| Compound | System | Functional | Remark | Energy to remove one atom from the cluster as an isolated adatom [eV] | Splitting energy into 4-atom + 2-atom adsorbed clusters [eV] | Splitting energy into 3-atom + 3-atom adsorbed clusters [eV] |
|---|---|---|---|---|---|---|
| Fe_6/ML-MoS2 (ML = monolayer) | most stable configuration found, no reaction with the surface | r2SCAN+rVV10 | this method missed its lab check; rests on an intact structure that is metastable against reacting with the surface | 1.51 | 2.32 | 2.65 |